First-principles data

| compound | space group | case | theory | remark | result |
|---|---|---|---|---|---|
| Ti3WC2 | Ima2, orthorhombic | neutral Ti vacancy (site 2 of 2), 24-atom simulation cell, with respect to the elemental phases | PET-OMat-S (machine-learned potential) | - | defect formation energy 4.20 eV |
| (010)-oriented Sn3Ge3SeS2Te3 surface | Cm, monoclinic | 12.4 Å thick | PBE | - | ionization potential 4.65 eV |
| Rb2KAsCl3F3 | Fmm2, orthorhombic | - | r2SCAN | - | energy of formation -2.16 eV per atom |
| (11-20)-oriented MgCdZn2S4 surface | P3m1, trigonal | 9.9 Å thick | PBE | - | surface energy 0.37 J/m² |
| GaCCl | P-3m1, trigonal | neutral H interstitial, 24-atom simulation cell, with respect to the elemental phases | PET-MAD-S 1.6 (machine-learned potential) | doubtful: it includes the strain energy of another functional's geometry | defect formation energy 0.62 eV |
| Zr2CS MAX phase | P63/mmc | (11-20) surface, 8.5 Å film | revPBE | - | density of states within about 0.2 eV of the Fermi level 0.446 states/eV per atom |
| Ni2ZnCu | Fm-3m, cubic | - | WC | - | mean Fermi velocity 5.995 10⁵ m/s |
| YSc5N6 | Cmmm | - | PBEsol | - | volume 11.7 Å³ per atom |